Calculated properties

According to TM, a Hg atom occupying a Na lattice site in NaO₂Tl (P6₃/mmc, No. 194) (substitution level 1/8) has a calculated occupied-unoccupied gap of 0.000 eV.

According to optPBE-vdW, a (100) film of Ag4Zn5 (about 8 Å thick ({110} on the underlying cubic axes)) has an electron work function of 4.33 eV.

At the PBEsol level, F₆FrNb (R-3, No. 148) shows an incompressibility of 6 GPa.

At the optB86b-vdW level, ordered Hf₀.₅Zr₀.₅O₂ (I4₁md, No. 109) shows a calculated largest energy gap near the Fermi level of 4.289 eV and a calculated occupied-unoccupied gap of 4.289 eV.

According to BLYP, Pd₂Si₂Sr (I4/mmm, No. 139) has a density of states within about 0.2 eV of the Fermi energy of 0.575 states/eV per atom.

According to BEEF-vdW, neutral antisite Si on the Nb sublattice in C₅NbSi₄ (R3m, No. 160) (40-atom cell, chemical potentials of the pure elements) (remark: doubtful: it includes the strain energy of another functional's geometry) has an E_form of -0.70 eV.

According to r2SCAN, a neutral vacant Mn site (next to 2 Ga, 5 Ge and 6 Mn) in GaGe₃Mn₄ (R3, No. 146) (32-atom cell, chemical potentials of the pure elements) (remark: doubtful: it includes the strain energy of another functional's geometry) has an E_form of 0.96 eV.

According to r2SCAN+SOC, a neutral Nb interstitial in TaNbC2 (P-6m2) (32-atom cell, from the pure elements) (remark: doubtful: it includes the strain energy of another functional's geometry) has an E_form of 4.68 eV.

At the rev-vdW-DF2 level, ordered TiMoSe₃.₅Te₀.₅ (Pm, No. 6) shows a ΔEf of -0.73 eV per atom.

According to PBEsol, the (100) surface of CaNiSiGe2 (I4mm) (6.3 Å film) (remark: doubtful) has a density of states within about 0.2 eV of the Fermi energy of 0.495 states/eV per atom.

At the PET-MAD-S 1.6 (machine-learned potential) level, AgAu₄Pd₄ (I4/mmm, No. 139) shows an incompressibility of 134 GPa.

At the rev-vdW-DF2 level, NbMoSe2Te2 (Cm) shows an average volume per atom of 23.4 Å3/atom.

At the PBEsol level, an Al atom occupying a Sn lattice site in Ag₄Ge₂La₃Sn₂ (C2/m, No. 12) (substitution level 1/6) shows a unit-cell edge length a of 8.477 Å, a lattice parameter b of 15.21 Å, a unit cell dimension c of 4.592 Å, an average of the 6 shortest interatomic distances from the doping site of 2.700 Å and an atomic volume change ΔΩ/Ω0 of -0.868 %.

According to EV93, the (010) surface of Sc2GaAlN4 (C2/m) (7.7 Å film) has an IP of 3.41 eV.

According to r2SCAN, an In atom occupying a Sn lattice site in Pd₇Sn (Fm-3m, No. 225) (substitution level 1/4) has a density of states within about 0.4 eV of the Fermi energy of 1.097 states/eV per atom.

According to HSE06, a Cd atom occupying an Au lattice site in AuNi₂Sn₄ (R-3m, No. 166) (substitution level 1/4) has a substitution energy E_sub of 0.60 eV.

According to PBEsol, a (11-20)-oriented Ni₇Pd surface (R-3m, No. 166) (3.8 Å thin film) has an average nearest-neighbour interatomic distance of 2.336 Å, a film thickness (nucleus to nucleus) of 2.836 Å and a smallest interatomic separation of 2.238 Å.

At the r2SCAN level, a H atom occupying a C lattice site (4-fold site) in Al₈C₃N₄ (R-3m, No. 166) (substitution level 1/9) shows a substitution energy E_sub of 1.39 eV.

At the SCAN+rVV10 level, MgSc₂YZn₄ (R-3m, No. 166) shows a density of states within about 0.4 eV of the Fermi energy of 0.597 states/eV per atom.

At the HSE06 level, ZnVF5 (C2/c) shows a calculated largest energy gap near the Fermi level of 3.535 eV, a calculated occupied-unoccupied gap of 3.535 eV and a max. atomic spin moment ms of 1.641 μB.

At the HISS level, a (001)-oriented NiScTi surface (Pnma, No. 62) (14.7 Å thin film) shows a calculated VBM–CBM gap of 0.00 eV.

According to TPSS, a (010)-oriented CO₃Sr surface (P2₁/m, No. 11) (5.1 Å thin film) (remark: doubtful: it includes the strain energy of another functional's geometry) has a surface formation energy of 0.58 J m-2.

At the HLE16 level, a (110)-oriented Al₂MnV surface (F-43m, No. 216) (12.4 Å thin film) (remark: doubtful) shows an electron work function of 5.00 eV.

According to optB86b-vdW, a neutral Ni-on-Se antisite in a sheet of Ni5SiSe2 (32-atom cell) (remark: doubtful) has an electron work function of 4.59 eV.